- a-In–Ga–Zn–O with cation ratio In:Ga:Zn = 2:1:1, O atom (bonded to 2 In, 1 Ga and 1 Zn; 3.60 Å from the defect) at an O vacancy (charge 0; the missing O was bonded to 3 In and 1 Zn; nearest metals Zn at 1.8 Å, In at 1.9 Å, In at 2.1 Å, In at 2.2 Å and In at 3.6 Å): r2SCAN meta-GGA (remark: such values missed their lab check; a learned potential made the glass; includes a lasting rearrangement of the glass) ¹⁷O quadrupolar coupling constant C_Q 1.43 MHz, electric-field-gradient (EFG) asymmetry η 0.39
- amorphous In-Ga-Zn oxide (In:Ga:Zn = 1:3:2), O atom (bonded to 2 Ga and 1 Zn; to 3 Ga and 1 Zn without the defect; 3.15 Å from the defect) at an O vacancy (charge 0; the missing O was bonded to 2 In, 1 Ga and 1 Zn; nearest metals In at 1.8 Å, In at 1.9 Å, Ga at 2.2 Å, Zn at 2.5 Å and Ga at 3.6 Å): r2SCAN meta-GGA (remark: such values missed their lab check; a learned potential made the glass) ¹⁷O quadrupolar coupling constant C_Q -4.12 MHz, electric-field-gradient (EFG) asymmetry η 0.62
- amorphous InGaZnO4 (cooled at 3 K/ps), O atom (bonded to 4 In; 3.49 Å from the defect) at interstitial H (charge -1; as a hydroxyl; nearest metals Zn at 2.3 Å, Zn at 2.6 Å, Zn at 2.6 Å, In at 2.7 Å and Zn at 2.9 Å): r2SCAN meta-GGA (remark: such values missed their lab check; a learned potential made the glass; metals trap two of the electrons, and in HSE06 such forms are almost never as stable as charge +1; includes a lasting rearrangement of the glass) ¹⁷O quadrupolar coupling constant C_Q 2.77 MHz, electric-field-gradient (EFG) asymmetry η 0.70
- amorphous indium zinc oxide with an atomic In:Zn ratio of 5:1, O atom (bonded to 3 In; 1.88 Å from the defect) at interstitial H (charge +1; as a hydroxyl; nearest metals In at 2.6 Å, In at 2.7 Å, In at 2.9 Å, In at 3.0 Å and In at 3.2 Å): r2SCAN meta-GGA (remark: such values missed their lab check; a learned potential made the glass) ¹⁷O quadrupolar coupling constant C_Q -2.89 MHz, electric-field-gradient (EFG) asymmetry η 0.76
- a-In–Ga–Zn–O with cation ratio In:Ga:Zn = 3:1:1, O atom (bonded to 3 In and 1 Zn at 2.01 to 2.28 Å), defect-free, quenched sample 3: HSE06 on r2SCAN geometries (remark: such values missed their lab check; a learned potential made the glass) ¹⁷O quadrupolar coupling constant C_Q -3.11 MHz
- amorphous In-Ga-Zn oxide (In:Ga:Zn = 2:1:3), O atom (bonded to 1 In, 1 Ga and 2 Zn; 3.47 Å from the defect) at interstitial H (charge +1; as a hydroxyl; nearest metals In at 2.3 Å, Zn at 2.5 Å, In at 2.6 Å, Zn at 3.0 Å and In at 3.1 Å): r2SCAN meta-GGA (remark: such values missed their lab check; a learned potential made the glass) ¹⁷O quadrupolar coupling constant C_Q -1.01 MHz, electric-field-gradient (EFG) asymmetry η 0.56
- am-Ga2O3, O atom (bonded to 3 Ga; 3.52 Å from the defect) at interstitial H (charge -1; as a hydroxyl; nearest metals Ga at 2.3 Å, Ga at 2.5 Å, Ga at 2.6 Å, Ga at 2.9 Å and Ga at 3.2 Å): LAK on r2SCAN geometries (remark: such values missed their lab check; a learned potential made the glass; metals trap two of the electrons, and in HSE06 such forms are almost never as stable as charge +1; includes a lasting rearrangement of the glass) ¹⁷O quadrupolar coupling constant C_Q 5.18 MHz
- a-In–Ga–Zn–O with cation ratio In:Ga:Zn = 1:3:6, O atom (bonded to 1 Ga and 2 Zn; 3.12 Å from the defect) at an O vacancy holding one H (charge -1; as H on metal; the missing O was bonded to 1 Ga and 3 Zn; nearest metals Zn at 1.4 Å, Zn at 1.4 Å, Zn at 1.6 Å, Zn at 3.4 Å and Zn at 3.4 Å): r2SCAN meta-GGA (remark: such values missed their lab check; a learned potential made the glass; metals trap two of the electrons, and in HSE06 such forms are almost never as stable as charge +1) ¹⁷O quadrupolar coupling constant C_Q 4.84 MHz, electric-field-gradient (EFG) asymmetry η 0.47
- a-In–Ga–Zn–O with cation ratio In:Ga:Zn = 1:1:4, O atom (bonded to 4 Zn; 2.76 Å from the defect) at an O vacancy holding two H (charge 0; as two H on metals; the missing O was bonded to 2 Ga and 1 Zn; nearest metals Zn at 1.9 Å, Ga at 1.9 Å, Ga at 2.1 Å, Ga at 3.0 Å and Ga at 3.1 Å): LAK on r2SCAN geometries (remark: such values missed their lab check; a learned potential made the glass; includes a lasting rearrangement of the glass) ¹⁷O quadrupolar coupling constant C_Q -1.87 MHz
- amorphous indium gallium oxide with an atomic In:Ga ratio of 1:1, O atom (bonded to 3 In; 3.30 Å from the defect) at interstitial H (charge -1; as H on metal; nearest metals In at 1.7 Å, In at 2.0 Å, Ga at 3.2 Å, Ga at 3.5 Å and In at 3.5 Å): LAK on r2SCAN geometries (remark: such values missed their lab check; a learned potential made the glass; usually not the lowest form at this charge; includes a lasting rearrangement of the glass) ¹⁷O quadrupolar coupling constant C_Q 3.98 MHz
- amorphous indium zinc oxide with an atomic In:Zn ratio of 1:1, O atom (bonded to 1 In and 2 Zn; 2.26 Å from the defect) at interstitial H (charge -1; as a hydroxyl; nearest metals In at 2.6 Å, In at 2.7 Å, In at 2.7 Å, Zn at 2.9 Å and Zn at 3.1 Å): LAK on r2SCAN geometries (remark: such values missed their lab check; a learned potential made the glass; metals trap two of the electrons, and in HSE06 such forms are almost never as stable as charge +1; includes a lasting rearrangement of the glass) ¹⁷O quadrupolar coupling constant C_Q -2.95 MHz
- a-In–Ga–Zn–O with cation ratio In:Ga:Zn = 3:1:2, O atom (bonded to 2 In and 1 Ga; 3.78 Å from the defect) at an O vacancy holding one H (charge +1; as H on metal; the missing O was bonded to 2 In and 2 Zn; nearest metals Zn at 1.9 Å, In at 2.1 Å, In at 2.9 Å, Zn at 3.1 Å and Ga at 3.1 Å): LAK on r2SCAN geometries (remark: such values missed their lab check; a learned potential made the glass) ¹⁷O quadrupolar coupling constant C_Q 5.18 MHz
- amorphous indium zinc oxide with an atomic In:Zn ratio of 1:2, O atom (bonded to 4 Zn; 3.41 Å from the defect) at interstitial H (charge +1; as a hydroxyl; nearest metals Zn at 2.4 Å, Zn at 2.6 Å, Zn at 2.6 Å, In at 2.7 Å and In at 2.8 Å): HSE06 on r2SCAN geometries (remark: such values missed their lab check; a learned potential made the glass) ¹⁷O quadrupolar coupling constant C_Q 3.00 MHz
- a-In–Ga–Zn–O with cation ratio In:Ga:Zn = 2:3:1, O atom (bonded to 2 In and 2 Ga at 1.90 to 2.37 Å), defect-free, quenched sample 2: r2SCAN with semicore states (remark: such values missed their lab check; a learned potential made the glass) ¹⁷O quadrupolar coupling constant C_Q -2.90 MHz
- amorphous In-Zn oxide (In:Zn = 1:3), O atom (bonded to 2 In and 2 Zn; 2.53 Å from the defect) at an O vacancy holding one H (charge -1; as H on metal; the missing O was bonded to 3 In and 1 Zn; nearest metals In at 1.7 Å, Zn at 2.0 Å, Zn at 2.2 Å, Zn at 2.7 Å and Zn at 3.0 Å): r2SCAN meta-GGA (remark: such values missed their lab check; a learned potential made the glass; it may ionize in a larger cell; metals trap two of the electrons, and in HSE06 such forms are almost never as stable as charge +1) ¹⁷O quadrupolar coupling constant C_Q -2.81 MHz, electric-field-gradient (EFG) asymmetry η 0.28
- a-In–Ga–Zn–O with cation ratio In:Ga:Zn = 2:2:1, O atom (bonded to 3 In and 1 Ga at 1.85 to 2.42 Å), defect-free, quenched sample 8: HSE06 on r2SCAN geometries (remark: such values missed their lab check; a learned potential made the glass; the sign means little, as η is near 1) ¹⁷O quadrupolar coupling constant C_Q 2.26 MHz